| Formula | Symmetry | Functional | Formation energy from the elements [eV per atom] |
|---|---|---|---|
| Cu₂RhCl₆ | No. 2 | r²SCAN+rVV10 | -0.79 |